Calculated properties

At the DFT (PBEsol) level, a 5-atom Mg cluster on bare C54-TiSi2(001) (unreacted with the surface) (remark: the same calculation in r2SCAN+rVV10 missed its lab check; rests on an intact structure that is metastable against reacting with the surface; the thin slab distorts; the surface is metastable, as it has a lower form) shows an energy change on going from the flat-lying to the heaped or upright form of 0.42 eV.
At the r2SCAN-D4/SMD//B3LYP-D4 level, the aqueous-phase oxidation of Si(OH)F-Si at its Si-Si bond (edge site, H-passivated Si10 cluster, (100) model) by H2O2 with HF (multi-step oxidation pathway, 3 extra explicit waters, 1 mol L⁻¹ pre-associated etchant) (remark: this method missed its lab check) shows a Gibbs free energy barrier at 25 °C (largest rise from the reactants or any preceding minimum) of 45.0 kJ/mol and a log10(k_Eyring/s⁻¹) per bond at 25 °C with 1 mol/L pre-associated etchant of 4.9.
At the rev-vdW-DF2 level, Cu–CH3C(CH2)CH3 bond scission in Cu(CH3C(CH2)CH3)* on the Al/Cu-terminated (101) surface of θ-CuAl2, giving Cu* + CH3C(CH2)CH3* shows a copper-carbon distance in the activated complex (bond being broken) of 2.66 angstrom, an imaginary frequency of the transition state (magnitude, rigid slab) of 199 cm^-1, a transition-state net Bader charge of the adsorbate of -1.45 e and a zero-point energy contribution to the forward activation barrier of -0.05 eV.
According to LAK ΔSCF on r2SCAN geometries, an O atom (of a hydroxyl; neighbours Ga at 1.95 Å (which has 5 O), In at 2.21 Å (5 O); H at 0.985 Å; 0.98 Å from the defect) at interstitial H (charge -1; as a hydroxyl; nearest metals Ga at 2.4 Å, Ga at 2.6 Å, In at 2.6 Å, Ga at 2.7 Å and In at 3.0 Å) in amorphous In-Ga oxide (In:Ga = 1:2) (remark: a learned potential made the glass; metals trap two of the electrons, and in HSE06 such forms are almost never as stable as charge +1; without the cell's charged background, about 0.2 eV higher per unit of positive charge) has an O 1s BE shift vs. mean O BE of the defect-free film of 0.78 eV.
At the r2SCAN meta-GGA level, an In atom (bonded to 5 O; to 6 O without the defect; 2.35 Å from the defect) at an O vacancy (charge +2; the missing O was bonded to 3 In and 1 Zn; nearest metals In at 2.3 Å, In at 2.4 Å, In at 2.7 Å, Zn at 2.8 Å and Zn at 3.2 Å) in amorphous indium-zinc oxide (1:5 In:Zn) (remark: not checked against measurements; a learned potential made the glass; without the cell's charged background, about 0.2 eV higher per unit of positive charge; with the core hole its sign may differ) shows an initial-state ΔBE(In 1s) vs. the In mean in the defect-free film of 0.47 eV and an initial-state In 1s core-level binding energy shift relative to the same atom in the defect-free structure of 0.47 eV.
At the r2SCAN+rVV10 level, the band of the Si-O stretch of OH bonded to Hf and Si (one mode per cell) at the reacting site after the step O-HfCl3* + iPrOH → O-HfCl2(OiPr)* + HCl (earlier: HfCl4 binds at O-H and loses Cl as HCl) on alpha-cristobalite SiO2 (101) surface carrying 4.9 × 10¹⁴ single silanols/cm² (1.6 nm² supercell) (remark: the product may have lower forms) shows an average length of the stretching bonds of 1.668 angstrom and a Cartesian interatomic force constant along the bond of 19.8 eV/Å².
At the r2SCAN ΔSCF on HSE06 geometries level, an O atom (bonded to 1 Al at 1.80 Å and 2 In at 2.08 to 2.14 Å; 2.9 Å from the defect's centre; 0.1 Å into the amorphous Al2O3 from the interface) at an O vacancy with added Cl (charge +1; 2.5 Å into the bixbyite In2O3 from the interface) in a stack of non-crystalline Al2O3 on (001)-oriented In2O3 in the bixbyite structure (remark: atoms' shifts narrowly missed their lab check; one small model of the interface; includes a wider rearrangement of the stack) shows an O 1s chemical shift relative to the same atom in the absence of the defect of -0.32 eV.
At the r2SCAN ΔSCF level, a pair made of Ga-site Zr and Ga-site Ca in β-gallium sesquioxide (#12) (charge 0, on the Ga site with 6 O at 1.94 to 2.07 Å, atom: O with 2 Ga at 1.85 to 2.01 Å, 1 Zr at 2.11 Å and 1 Ca at 2.35 Å, 2.1 Å from the defect) (remark: such values missed their lab check) shows an O 1s binding energy shift with respect to the corresponding site in the pristine bulk of -0.14 eV, an O 1s binding energy minus its site-averaged value in the defect-free lattice of -0.04 eV, an initial-state contribution to the O 1s core-level shift relative to the same site in the perfect crystal of -0.25 eV and a final-state contribution to the O 1s core-level shift relative to the same site in the perfect crystal of 0.11 eV.
According to ωB97X-D3(BJ), the reactant complex of the gas-phase protolysis Ru(acac)2(CO)2 + H2O2 → Ru(acac)(OOH)(CO)2 + Hacac (singlet; Hacac: acetylacetone (enol), acac: acetylacetonate) has an entropy relative to the separated reactants at 298 K and 1 bar of -161.1 J/(mol K) and a net charge of the first reactant fragment from Hirshfeld population analysis of 0.13 e.
At the HSE06 hybrid DFT level, a pair made of Al-site Mg and Al-site Hf in wurtzite aluminium nitride (#186) (lowest formation energy configuration for each q) (remark: not checked against measurements) shows an ε(0/-1) − E_v of 5.34 eV, a rate of change with pressure of E_T − E_V for the (0/-1) level of 13 meV/GPa and a pressure derivative of the (0/-1) level depth below the conduction-band minimum of 31 meV/GPa.
At the r2SCAN+rVV10 level, a free-standing (100) slab of polar orthorhombic (Pca21) ZrO2 with 6 cation layers (polar axis: c, adsorbed NH3: 1 per face, cell area: 26 Å²) (remark: not checked against measurements; the bare film is only metastable; sensitive to the arrangement of H) shows a Δ(E_vac − E_VBM) relative to the bare film (bulk VBM, mean of the two faces) of -1.09 eV.
At the HSE06 on r2SCAN geometries level, hexagonal AlN (P63mc) with Sn substituting for 2.78% of the Al atoms (1.3×10²¹ cm⁻³) (without spin-orbit coupling, periodic arrangement of neutral dopant atoms, undoped bulk r2SCAN cell dimensions) (remark: not checked against measurements) shows a calculated band gap E_g of the undoped host of 5.582 eV and a calculated HOMO–LUMO gap of the doped supercell over the sampled k-points of 0.962 eV.